First-principles data

| Crystal | Symmetry | Functional | Result |
|---|---|---|---|
| CuPt$_5$Rh$_4$ | P4/mmm | r2SCAN meta-GGA | unscreened Drude ħω_p 6.14 eV; lowest of the three principal unscreened plasma energies 5.16 eV; quasi-static Q$_{LSPR}$ (−ε$_1$/ε$_2$) at 633 nm 0.99; solar-weighted absorptance of an optically thick sample 20 %; luminous transmittance of a 10 nm thick film 15 %; width of the energy range where the principal components of Re ε differ in sign 0.00 eV |
| CuMg2GaS4 | I-42m | r2SCAN meta-GGA | bulk modulus 70 GPa |
| Ti$_2$AuS$_4$ | Fd$\bar{3}$m | r2SCAN meta-GGA | per-atom electron population of the occupied Au(5d) states 9.5; gold 5d band centre (filled states only, Fermi level at zero) -4.25 eV; per-atom electron population of the occupied Ti(3d) states 2.6; titanium 3d band centre (filled states only, Fermi level at zero) -3.30 eV; per-atom electron population of the occupied S(3p) states 4.7; sulfur 3p band centre (filled states only, Fermi level at zero) -4.14 eV |
| VCuCs$_2$S$_4$ | Fddd | r2SCAN+rVV10 shifted to the HSE06 gap | real part of the refractive index for E ∥ a at 589 nm 2.63; refractive index along the b axis at 589 nm 2.32; refractive index n$_c$ at 589 nm 2.28 |